DFT results

Ag1 Hf1 In1 Sn1 (Pmmm) by PET-OMAD-S (machine-learned potential) → arithmetic mean of the Voigt and Reuss shear moduli 35.55 GPa, Hill Young's modulus E_H 94.62 GPa, Poisson's ratio (Hill) 0.331, longitudinal sound speed in the polycrystalline material 3.626 km s⁻¹, polycrystalline shear wave velocity 1.824 km s⁻¹, elastic-constant Debye temperature T_D 223.6 K
Ge1 S8 V3 (Immm) by HSE06 hybrid DFT → atomic volume 18 Å³ per atom